With PBEsol, we obtain for antiperovskite Sc3BIn (space group Pm-3m) a ΔEf of -0.42 eV/atom.
With PBEsol, we obtain for Al11Ga (space group Amm2) a ΔEf of 0.01 eV/atom.
With PBE+D3(BJ), we obtain for InGa3P4 (space group R3m) a ΔEf of -0.37 eV/atom.
Calculations on a two-dimensional structure of SSeSn with r2SCAN yield a ΔEf of -0.45 eV/atom.
With LDA, we obtain for Rb2CdSe2O6 (space group R-3m) a ΔEf of -1.56 eV/atom.
Calculations on As4LaMg4Na (space group P2/m) with r2SCAN (remark: doubtful: it includes the strain energy of another functional's geometry) yield a ΔEf of -1.04 eV/atom.
With revTPSS, we obtain for SSeW (space group P-3m1) (remark: doubtful: it includes the strain energy of another functional's geometry) a ΔEf of -0.69 eV/atom.
With MACE-MPA-0 (machine-learned potential), we obtain for FeCoCu (space group P3m1) a ΔEf of 0.09 eV/atom.
Calculations on Bi2EuPt2 (space group P4/nmm) with PBE+U yield a ΔEf of -0.54 eV/atom.
Calculations on PdNi3SiGe3 (space group Pm) with PW91 (remark: doubtful: it includes the strain energy of another functional's geometry) yield a ΔEf of -0.26 eV/atom.
Calculations on Ba2CSi3 (space group R32) with LDA (remark: doubtful: it includes the strain energy of another functional's geometry) yield a ΔEf of 0.00 eV/atom.
Calculations on ordered Cd0.5Hg0.5S0.25Te0.75 (space group Pm) with PBEsol yield a ΔEf of -0.25 eV/atom.
With LDA, we obtain for ordered In0.75Ga0.25P (space group I-43m) (remark: doubtful: it includes the strain energy of another functional's geometry) a ΔEf of 0.14 eV/atom.
With PBE, we obtain for Cd2TiMnO6 (space group P4/mmm) a ΔEf of -1.67 eV/atom.
Calculations on Co3GeSi2Ti3 (space group P-62m) with optB86b-vdW yield a ΔEf of -0.72 eV/atom.
With rSCAN, we obtain for MgO3Sn (space group C2/m) (remark: doubtful: it includes the strain energy of another functional's geometry) a ΔEf of -2.30 eV/atom.
Calculations on C2N2SrTe2 (space group C2/c) with PBEsol yield a ΔEf of -0.11 eV/atom.
Calculations on SbTi (space group P63/mmc) (B4-type starting model) with r2SCAN yield a ΔEf of -0.20 eV/atom. Experiment gives it a formation enthalpy of -140.6 kJ/mol, or -0.7286 eV/atom (combustion calorimetry).
Calculations on MgZnO2 (space group Pmmn) with LDA yield a ΔEf of -2.20 eV/atom.
With LDA, we obtain for CoSi2 (space group I4/mmm) a ΔEf of -0.24 eV/atom. Experiment gives CoSi2 (Fm-3m) a formation enthalpy of -24.6 kcal/mol (298 K).
With PBEsol, we obtain for Ge2ZrSiO6 (space group Pmm2) a ΔEf of -2.11 eV/atom.
With PBEsol, we obtain for HfTe2 (space group P-3m1) (remark: doubtful: it includes the strain energy of another functional's geometry) a ΔEf of -0.82 eV/atom.
Calculations on Ge2Si2TaTi (space group F222) with r²SCAN+rVV10 (remark: doubtful: it includes the strain energy of another functional's geometry) yield a ΔEf of -0.39 eV/atom.
Calculations on awaruite (FeNi3) with MACE-MPA-0 (machine-learned potential) yield a ΔEf of -0.09 eV/atom.